First-principles data

compound  system  theory  remark  ΔE‡_elec(gas) contribution to ΔG‡ (25 °C) [kJ mol⁻¹]  continuum solvation term of the activation Gibbs energy ΔG‡ at 25 °C [kJ mol⁻¹]  ZPE part of the Gibbs barrier (25 °C) [kJ mol⁻¹]  thermal enthalpy term in the activation free energy at 25 °C [kJ mol⁻¹]  -TΔS term in the Gibbs free energy barrier at 25 °C [kJ mol⁻¹]
aqueous reaction of H3PO4 with HfF3-NHHf(OH)3 (a model cluster for the oxidised surface of hafnium nitride) that breaks the Hf–N bond  3 further explicit waters, etchant at 1 mol/L, a path on which the metal first binds the new group  ωB97M-V/SMD//B3LYP-D4  this method missed its lab check; the metal has fewer neighbors than in many solids, so may react far more easily than its film; the metal may hold too few waters; ωB97M-V's barriers on metals are below measured ones; forms with a further bridge, which can be much lower, were left out  -95.2  173.1  -9.8  0.0  -0.7
breaking of the silicon–silicon bond in Si(SiH3)2F-SiH3 (a molecular model of silicon) by the F⁻ anion with the NH4⁺ cation in water  3 further explicit waters, etchant at 1 mol/L, its parts already together, associative path  ωB97M-V/SMD//B3LYP-D4  this method missed its lab check; B3LYP-D4 and ωB97M-V disagree, so the saddle may be misplaced  42.3  -12.7  -7.6  1.9  51.5